Calculated properties

CuSe [No. 59] was studied in r²SCAN+D3(BJ), where its formation energy from the elements equals -0.07 eV atom⁻¹. Measurements on CuSe (α, P63/mmc) find a formation enthalpy of -39.5 kJ/mol (298.15 K, direct synthesis calorimetry).
Within PBE+U, BiFeO2F2 [No. 15] is found to have a formation energy from the elements of -2.16 eV atom⁻¹.
PbSiBi2 [No. 160] was studied in LAK (remark: doubtful: it includes the strain energy of another functional's geometry), where its formation energy from the elements equals 0.42 eV atom⁻¹.
Within PBEsol, CoAg2 [No. 225] is found to have a formation energy from the elements of 0.78 eV atom⁻¹.
Within PBE, Co3In4Ga3 [No. 229] is found to have a formation energy from the elements of 0.00 eV atom⁻¹.
BiSb [No. 194] was studied in TPSS, where its formation energy from the elements equals 0.08 eV atom⁻¹.
CrNbTe2O10 [No. 75] was studied in PBE (remark: doubtful: it includes the strain energy of another functional's geometry), where its formation energy from the elements equals -1.43 eV atom⁻¹.
CsLiTa2O6 [No. 25] was studied in PBE (remark: doubtful: it includes the strain energy of another functional's geometry), where its formation energy from the elements equals -2.60 eV atom⁻¹.